Calculated properties

Task: estimate the hybrid DFT (HSE06) result for the (100) face of tetragonal BaMg2AgSi (No. 107) (film 6.8 angstroms in thickness).
Answer: electronic DOS in a window of about ±0.2 eV centered on the Fermi energy 0.520 states/eV per atom

Q: What does EAM (force field) give for the (010) surface of Ni3Cu7 (C2/m) (5.3 Å film)?
A: The surface energy σ is 2.40 J/m².

Q: What does r²SCAN+SOC give for Mg10NiRh7Bi2 (Imm2) (middle pair)?
A: The electronic DOS in a window of about ±0.4 eV centered on the Fermi energy is 0.455 states/eV per atom.

Task: estimate the DFT (r2SCAN) result for a Cd-for-Ge substitution in β-molybdenum digermanide (No. 139) (5.56% Cd substitution).
Answer: unit cell dimension a 3.324 Å, cell length c 8.297 Å, average distance from the dopant site to its 10 nearest neighbors 2.786 Å and ΔV_atom/V_atom 1.554 %

Task: estimate the DFT-PBEsol result for tetragonal PtPb3Bi (No. 136).
Answer: electronic DOS in a window of about ±0.4 eV centered on the Fermi energy 0.424 states/eV per atom

Task: estimate the hybrid DFT (HSE06) result for a neutral B interstitial in tetragonal Nb7Au (No. 123) (32 atoms per supercell).
Answer: electronic DOS in a window of about ±0.4 eV centered on the Fermi energy 0.678 states/eV per atom

Q: What does optPBE-vdW give for a Sn-for-Al substitution in orthorhombic Mo5RuAgAl (No. 25) (1 in every 4 substituted) (remark: doubtful: it includes the strain energy of another functional's geometry)?
A: The ΔE_sub is 1.31 eV.

Task: estimate the hybrid DFT (HSE06) result for a Ga-for-B substitution in AlB2-type zirconium boride (1 in every 16 substituted).
Answer: ΔE_sub 2.92 eV